Computed values

## LuInO$_3$ (R3c, rhombohedral), at the lattice parameters of LuBiO$_3$
PBEsol results
harmonic average of the effective mass of holes over crystal directions: 0.694 m_0
G$_{Hill}$: 50.33 GPa
VRH Young's modulus: 125.5 GPa
elastic tensor component C$_{11}$: 168.3 GPa
elastic tensor component C$_{12}$: 61.72 GPa
elastic tensor component C$_{13}$: 37.86 GPa

## SrPtH$_4$ (Immm, orthorhombic), [001]–[100] shear strain: +1.12%
r2SCAN-L results
harmonic average of the effective mass of holes over crystal directions: 0.512 m_0
strain-induced change in total energy: 0.094 meV atom⁻¹
shear stress τ: 0.135 GPa

## Cs$_2$HfClBr$_5$ (I4mm, tetragonal)
vdW-DF-cx results
remark: doubtful
harmonic average of the effective mass of holes over crystal directions: 1.150 m_0

## cubic K$_2$TeBr$_6$, -1% uniaxial strain parallel to [001]
PBEsol results
remark: doubtful
harmonic average of the effective mass of holes over crystal directions: 1.368 m_0

## Fr$_3$K$_2$AgSbP (R3m, rhombohedral)
PBEsol results
remark: doubtful
harmonic average of the effective mass of holes over crystal directions: 1.016 m_0

## Ba$_2$LaSbO$_6$ (Fm-3m, cubic), at the lattice parameters of Ba$_2$DySbO$_6$
r²SCAN results
remark: doubtful
harmonic average of the effective mass of holes over crystal directions: 1.737 m_0

## C8H20AuF6N4P (C2/m)
rVV10 results
remark: doubtful
harmonic average of the effective mass of holes over crystal directions: 3.596 m_0

## Mg4Mn3S6Se (R3m)
r²SCAN results
harmonic average of the effective mass of holes over crystal directions: 0.660 m_0
largest on-site spin moment: 4.459 Bohr magnetons